Computed values

With r2SCAN+rVV10, we obtain for PtIBr3 (Cc) a Vzz(I) of 108 ×10²¹ V/m², an electric field gradient asymmetry η at the iodine nucleus of 0.15, an I quadrupolar coupling constant CQ (absolute value) of 1793 MHz and a highest-frequency I NQR line of 536 MHz. Calculations on Sr2HgI4 (R-3m) with r2SCAN+rVV10 yield a Vzz(Sr) of 0.86 ×10²¹ V/m², an electric field gradient asymmetry η at the strontium nucleus of 0.00, a Sr quadrupolar coupling constant CQ (absolute value) of 6.34 MHz and a highest-frequency Sr NQR line of 1.06 MHz. With r2SCAN+rVV10, we obtain for Ca2SeBr2 (P-3m1, #164) a Vzz(Br) of -1.81 ×10²¹ V/m², an electric field gradient asymmetry η at the bromine nucleus of 0.00, a Br quadrupolar coupling constant CQ (absolute value) of 13.5 MHz and a highest-frequency Br NQR line of 6.76 MHz. With DFT (r2SCAN), we obtain for Li4RhH4 (I4/m, #87) a Vzz(H) of 0.71 ×10²¹ V/m², an electric field gradient asymmetry η at the hydrogen nucleus of 0.23, a H quadrupolar coupling constant CQ (absolute value) of 0.049 MHz and a highest-frequency H NQR line of 0.040 MHz. Calculations on TiP2O7 (titanium(IV) pyrophosphate) (P21/c, #14) with DFT (r2SCAN) yield a Vzz(Ti) of -0.89 ×10²¹ V/m², an electric field gradient asymmetry η at the titanium nucleus of 0.92, a Ti quadrupolar coupling constant CQ (absolute value) of 5.29 MHz and a highest-frequency Ti NQR line of 1.03 MHz. Calculations on La3Rh2PdIn3 (P-62m) with DFT (r2SCAN) yield a Vzz(La) of 6.43 ×10²¹ V/m², an electric field gradient asymmetry η at the lanthanum nucleus of 0.81, a La quadrupolar coupling constant CQ (absolute value) of 32.0 MHz, a highest-frequency La NQR line of 6.38 MHz, a Vzz(Rh) of 12.5 ×10²¹ V/m² and an electric field gradient asymmetry η at the rhodium nucleus of 0.00. With DFT (r2SCAN), we obtain for Sr3GaN3 (P63/m, #176) a Vzz(Sr) of 11.0 ×10²¹ V/m², an electric field gradient asymmetry η at the strontium nucleus of 0.14, a Sr quadrupolar coupling constant CQ (absolute value) of 81.2 MHz, a highest-frequency Sr NQR line of 13.5 MHz, a Vzz(Ga) of 19.1 ×10²¹ V/m² and an electric field gradient asymmetry η at the gallium nucleus of 0.00. Calculations on RbCuMnSe2 (I-4m2, #119) with DFT (r2SCAN) yield a Vzz(Se) of 4.10 ×10²¹ V/m² and an electric field gradient asymmetry η at the selenium nucleus of 0.51. Calculations on Y3Mg3PdAg2 (P-62m, #189) with DFT (r2SCAN) yield a Vzz(Y) of -1.44 ×10²¹ V/m², an electric field gradient asymmetry η at the yttrium nucleus of 0.46, a Vzz(Mg) of 0.51 ×10²¹ V/m², an electric field gradient asymmetry η at the magnesium nucleus of 0.37, a Mg quadrupolar coupling constant CQ (absolute value) of 2.47 MHz and a highest-frequency Mg NQR line of 0.722 MHz. Calculations on ZrAuAl (P-62m, #189) with DFT (r2SCAN) yield a Vzz(Zr) of -7.48 ×10²¹ V/m², an electric field gradient asymmetry η at the zirconium nucleus of 0.98, a Zr quadrupolar coupling constant CQ (absolute value) of 31.8 MHz, a highest-frequency Zr NQR line of 8.45 MHz, a Vzz(Al) of -0.91 ×10²¹ V/m² and an electric field gradient asymmetry η at the aluminum nucleus of 0.41. With r2SCAN+rVV10, we obtain for NbVTe4 (P2/m, #10) a Vzz(V) of -3.71 ×10²¹ V/m², an electric field gradient asymmetry η at the vanadium nucleus of 0.32, a V quadrupolar coupling constant CQ (absolute value) of 4.67 MHz and a highest-frequency V NQR line of 0.990 MHz. With DFT (r2SCAN), we obtain for DyNiGe (Pnma, #62) a Vzz(Ni) of 3.09 ×10²¹ V/m², an electric field gradient asymmetry η at the nickel nucleus of 0.80, a Ni quadrupolar coupling constant CQ (absolute value) of 12.1 MHz, a highest-frequency Ni NQR line of 6.67 MHz, a Vzz(Ge) of 6.52 ×10²¹ V/m² and an electric field gradient asymmetry η at the germanium nucleus of 0.26. Calculations on CsMgBr3 (P63/mmc) with r2SCAN+rVV10 yield a Vzz(Cs) of 3.21 ×10²¹ V/m², an electric field gradient asymmetry η at the cesium nucleus of 0.00, a Cs quadrupolar coupling constant CQ (absolute value) of 0.267 MHz, a highest-frequency Cs NQR line of 0.057 MHz, a Vzz(Mg) of -0.161 ×10²¹ V/m² and an electric field gradient asymmetry η at the magnesium nucleus of 0.00. Calculations on Zr2MoPd (P4/mmm) with DFT (r2SCAN) yield a Vzz(Zr) of 2.82 ×10²¹ V/m², an electric field gradient asymmetry η at the zirconium nucleus of 0.00, a Zr quadrupolar coupling constant CQ (absolute value) of 12.0 MHz, a highest-frequency Zr NQR line of 3.60 MHz, a Vzz(Mo) of 8.58 ×10²¹ V/m² and an electric field gradient asymmetry η at the molybdenum nucleus of 0.00. With DFT (r2SCAN), we obtain for ordered In0.25Al0.75BO3 (R32, #155) a Vzz(In) of -3.54 ×10²¹ V/m², an electric field gradient asymmetry η at the indium nucleus of 0.00, an In quadrupolar coupling constant CQ (absolute value) of 66.1 MHz, a highest-frequency In NQR line of 11.0 MHz, a Vzz(Al) of -0.39 ×10²¹ V/m² and an electric field gradient asymmetry η at the aluminum nucleus of 0.25. With r2SCAN+rVV10, we obtain for Rb2AgNp3S8 (P1, #1) a Vzz(Ag) of 2.98 ×10²¹ V/m² and an electric field gradient asymmetry η at the silver nucleus of 0.99. With DFT (r2SCAN), we obtain for Zr6AlTe2 (P-62m, #189) a Vzz(Al) of -2.42 ×10²¹ V/m², an electric field gradient asymmetry η at the aluminum nucleus of 0.00, an Al quadrupolar coupling constant CQ (absolute value) of 8.59 MHz, a highest-frequency Al NQR line of 2.58 MHz, a Vzz(Te) of 0.40 ×10²¹ V/m² and an electric field gradient asymmetry η at the tellurium nucleus of 0.00. With DFT (r2SCAN), we obtain for La2MgIr3Al4 (P-4m2, #115) a Vzz(La) of 6.02 ×10²¹ V/m², an electric field gradient asymmetry η at the lanthanum nucleus of 0.24, a La quadrupolar coupling constant CQ (absolute value) of 30.0 MHz, a highest-frequency La NQR line of 6.39 MHz, a Vzz(Mg) of 0.44 ×10²¹ V/m² and an electric field gradient asymmetry η at the magnesium nucleus of 0.00. With r2SCAN+U+rVV10, we obtain for Rb2VBr4 (I4/mmm, #139) a Vzz(Rb) of -0.81 ×10²¹ V/m², an electric field gradient asymmetry η at the rubidium nucleus of 0.00, a Rb quadrupolar coupling constant CQ (absolute value) of 2.62 MHz, a highest-frequency Rb NQR line of 1.31 MHz, a Vzz(V) of -1.52 ×10²¹ V/m² and an electric field gradient asymmetry η at the vanadium nucleus of 0.00. With DFT (r2SCAN), we obtain for YSn2Ge (P4/mmm, #123) a Vzz(Y) of 1.62 ×10²¹ V/m², an electric field gradient asymmetry η at the yttrium nucleus of 0.00, a Vzz(Sn) of 14.3 ×10²¹ V/m², an electric field gradient asymmetry η at the tin nucleus of 0.04, a Vzz(Ge) of 13.6 ×10²¹ V/m² and an electric field gradient asymmetry η at the germanium nucleus of 0.00. Calculations on PtAlTeO6 (P42nm) with DFT (r2SCAN) yield a Vzz(Al) of -1.28 ×10²¹ V/m², an electric field gradient asymmetry η at the aluminum nucleus of 0.20, an Al quadrupolar coupling constant CQ (absolute value) of 4.54 MHz, a highest-frequency Al NQR line of 1.35 MHz, a Vzz(Te) of -5.09 ×10²¹ V/m² and an electric field gradient asymmetry η at the tellurium nucleus of 0.29. With DFT (r2SCAN), we obtain for Bi6SeO12 (R-3, #148) a Vzz(Bi) of -27.6 ×10²¹ V/m², an electric field gradient asymmetry η at the bismuth nucleus of 0.87, a Bi quadrupolar coupling constant CQ (absolute value) of 282 MHz, a highest-frequency Bi NQR line of 44.0 MHz, a Vzz(Se) of -0.025 ×10²¹ V/m² and an electric field gradient asymmetry η at the selenium nucleus of 0.00. Calculations on RuRh2Al8 (Immm, #71) with DFT (r2SCAN) yield a Vzz(Ru) of -5.20 ×10²¹ V/m², an electric field gradient asymmetry η at the ruthenium nucleus of 0.35, a Ru quadrupolar coupling constant CQ (absolute value) of 57.8 MHz, a highest-frequency Ru NQR line of 16.9 MHz, a Vzz(Rh) of 6.75 ×10²¹ V/m² and an electric field gradient asymmetry η at the rhodium nucleus of 0.71. Calculations on C12H12NaO12Yb (C2221) with r2SCAN+rVV10 yield a Vzz(Na) of -0.62 ×10²¹ V/m², an electric field gradient asymmetry η at the sodium nucleus of 0.17, a Na quadrupolar coupling constant CQ (absolute value) of 1.56 MHz and a highest-frequency Na NQR line of 0.781 MHz. With DFT (r2SCAN), we obtain for Ag2Au3In (Pmmn, #59) a Vzz(Ag) of -3.60 ×10²¹ V/m² and an electric field gradient asymmetry η at the silver nucleus of 0.58. With r2SCAN+rVV10, we obtain for K3LiTe2 (Ibam) a Vzz(Li) of 0.034 ×10²¹ V/m², an electric field gradient asymmetry η at the lithium nucleus of 0.06, a Li quadrupolar coupling constant CQ (absolute value) of 0.033 MHz, a highest-frequency Li NQR line of 0.017 MHz, a Vzz(Te) of 5.00 ×10²¹ V/m² and an electric field gradient asymmetry η at the tellurium nucleus of 0.72. Calculations on TlRhF6 (C2/m) with r2SCAN+rVV10 yield a Vzz(Tl) of 20.5 ×10²¹ V/m², an electric field gradient asymmetry η at the thallium nucleus of 0.52, a Vzz(Rh) of 6.21 ×10²¹ V/m² and an electric field gradient asymmetry η at the rhodium nucleus of 0.46. Calculations on antarcticite (CaCl2·6H2O) with r2SCAN+rVV10 yield a Vzz(Ca) of 0.086 ×10²¹ V/m², an electric field gradient asymmetry η at the calcium nucleus of 0.00, a Ca quadrupolar coupling constant CQ (absolute value) of 0.085 MHz, a highest-frequency Ca NQR line of 0.018 MHz, a Vzz(Cl) of -2.73 ×10²¹ V/m² and an electric field gradient asymmetry η at the chlorine nucleus of 0.00. Calculations on ScMgRh4Al2 (P4/mmm, #123) with DFT (r2SCAN) yield a Vzz(Sc) of -0.17 ×10²¹ V/m², an electric field gradient asymmetry η at the scandium nucleus of 0.00, a Sc quadrupolar coupling constant CQ (absolute value) of 0.880 MHz, a highest-frequency Sc NQR line of 0.189 MHz, a Vzz(Mg) of 0.08 ×10²¹ V/m² and an electric field gradient asymmetry η at the magnesium nucleus of 0.00. Calculations on RbLi4Ag3Cl12 (Im-3, #204) with DFT (r2SCAN) yield a Vzz(Rb) of 0.00 ×10²¹ V/m², a Vzz(Li) of 0.02 ×10²¹ V/m², a Vzz(Ag) of -2.30 ×10²¹ V/m², an electric field gradient asymmetry η at the silver nucleus of 0.52, a Vzz(Cl) of 17.2 ×10²¹ V/m² and an electric field gradient asymmetry η at the chlorine nucleus of 0.35. Calculations on NaVO(PO4) (sodium vanadyl phosphate) (Pnma, #62) with r2SCAN+U yield a Vzz(Na) of -1.02 ×10²¹ V/m², an electric field gradient asymmetry η at the sodium nucleus of 0.43, a Na quadrupolar coupling constant CQ (absolute value) of 2.56 MHz, a highest-frequency Na NQR line of 1.32 MHz, a Vzz(V) of 5.42 ×10²¹ V/m² and an electric field gradient asymmetry η at the vanadium nucleus of 0.22. With DFT (r2SCAN), we obtain for SrO2 (strontium peroxide) (I4/mmm, #139) a Vzz(Sr) of 0.23 ×10²¹ V/m², an electric field gradient asymmetry η at the strontium nucleus of 0.00, a Sr quadrupolar coupling constant CQ (absolute value) of 1.69 MHz, a highest-frequency Sr NQR line of 0.281 MHz, a Vzz(O) of 30.0 ×10²¹ V/m² and an electric field gradient asymmetry η at the oxygen nucleus of 0.00.